DFT results

Compound	Space group	Theory	Result
strontium gold oxide (SrAuO2)	Pmma, orthorhombic	HSE06	calculated band gap including spin-orbit coupling 0.00 eV
Ag4GeTe4	Cmcm, orthorhombic	r2SCAN+rVV10	E_form -0.01 eV per atom